DFT results

At the r2SCAN+D3(BJ) level, the C_N defect in Hf5Zr2N2 (space group C2/m, monoclinic) (on 1 of 8 sublattice sites) (remark: doubtful: it includes the strain energy of another functional's geometry) shows a ΔE_sub of 2.04 eV.
At the PBEsol level, the Zn_Ga defect in ordered Ga0.25Al0.75As0.5Sb0.5 (space group P-4m2, tetragonal) (on 1 of 4 sublattice sites) shows a ΔE_sub of 0.48 eV.
At the vdW-DF3-opt2 level, the (100) surface plane of NbCu2 (space group I4/mmm, tetragonal) (thickness t = 4.1 Å) shows a DOS within ~0.2 eV of EF of 0.918 states/eV per atom.
According to PBEsol, the (010) surface plane of ordered Ga0.6Al0.4P0.2As0.8 (space group Cm, monoclinic) (thickness t = 4.0 Å) has a valence band maximum below the vacuum level of 5.47 eV.
According to HSE03, the (010) surface plane of ordered Mg0.5Hg0.5Se (space group Cm, monoclinic) (thickness t = 6.4 Å) has a theoretical VBM–CBM gap of 2.20 eV.
At the r2SCAN level, the (100) surface of LuMn2Ge2 (space group I4/mmm) (7.7 Å film) shows a DOS within ~0.2 eV of EF of 0.436 states/eV per atom, a spin polarisation near the Fermi level of -10.19 % and a largest local magnetic moment (spin contribution) of 3.932 μ_B.
According to r2SCAN+rVV10, the (010) surface plane of TiCoAs (space group Pnma, orthorhombic) (thickness t = 5.5 Å) has a DOS within ~0.2 eV of EF of 1.115 states/eV per atom.
According to r2SCAN, the (110) surface plane of Mg3AuZn2 (space group P4/mmm, tetragonal) (thickness t = 7.0 Å) (remark: doubtful: the cells may differ in a second way, such as a distortion that only some of them made, so their differences needn't come from the stated change) has a specific surface energy of 0.83 J/m^2.
At the r2SCAN level, the (110) surface of MnCoPt2Ni2 (space group P2/m) (13.7 Å film) shows a specific surface energy of 2.05 J/m^2.
According to HSE06, Ag2GeS2Te (space group Cmc21) has a volume per atom of 25.5 Å³ per atom.
According to PET-OMat-S (machine-learned potential), Hf2ZrIrN (space group Cmcm, orthorhombic) (remark: without LO-TO splitting) has an ω_max(Γ) of 489 cm-1.
At the OFR2 level, the V_Sc⁰ defect (11-fold site) in Sc4RhNi2 (space group R-3m, rhombohedral) (28-atom simulation cell) shows a DOS within ~0.4 eV of EF of 0.656 states/eV per atom.
At the r2SCAN level, the Ce_Ti defect in Ruddlesden-Popper Sr2TiO4 (on 1 of 5 sublattice sites) (remark: doubtful: it includes the strain energy of another functional's geometry) shows a ΔE_sub of 1.73 eV.
According to LDA, a film, in (100) orientation, of InP (roughly 14 Å in thickness, outermost P sites occupied by N) has a theoretical VBM–CBM gap of 0.22 eV.
At the LDA level, FePt4Ni4 (space group I4/mmm) shows a magnetization M of 0.72 μB/atom.
At the r2SCAN+rVV10 level, Pt substituting for Ni (site 1 of 3) in Mg3Ni5O8 (space group R-3m) (1 in 10) (remark: not the ground state) shows a net magnetic moment of the simulation cell (spin only) of 18 μ_B and a largest local magnetic moment (spin contribution) of 1.691 μ_B.
According to PBEsol, MgCu2SbS4 (space group I-42m, tetragonal) has a DOS within ~0.4 eV of EF of 0.319 states/eV per atom.
At the PBEsol level, the Cd_Al defect in PtPdAgAl (space group P4mm, tetragonal) (on 1 of 8 sublattice sites) shows a DOS within ~0.4 eV of EF of 0.264 states/eV per atom.
According to vdW-DF2, the V_B⁰ defect in Pt2Ni3B2 (space group C2/m, monoclinic) (35-atom supercell, referenced to the pure elements) (remark: doubtful: it includes the strain energy of another functional's geometry) has an E_form of -0.12 eV.
At the HSE06 level, the V_Pt⁰ defect in LaPtGe2 (space group P21/m, monoclinic) (32-atom supercell, referenced to the pure elements) (remark: doubtful: it includes the strain energy of another functional's geometry) shows an E_form of 2.84 eV.
According to PBEsol, the Ar_i⁰ defect in La3Ru2 (space group R-3c, rhombohedral) (La-rich case, periodic cell with 30 atoms) has an E_form of 2.28 eV.
At the r2SCAN+SOC level, Si substituting for Al in Ti2MnPt2CuAl2 (space group P-4m2) (1 in 8) (remark: doubtful: it includes the strain energy of another functional's geometry) shows a ΔE_sub of 0.92 eV.
At the vdW-DF-cx level, CaRhNiSi2 (space group I-4m2, tetragonal) shows a DOS within ~0.4 eV of EF of 0.544 states/eV per atom.
At the PBEsol level, Co3Pd2Ni3 (space group R3m) shows a DOS within ~0.2 eV of EF of 1.193 states/eV per atom, a spin polarisation near the Fermi level of -69.28 % and a largest local magnetic moment (spin contribution) of 1.794 μ_B.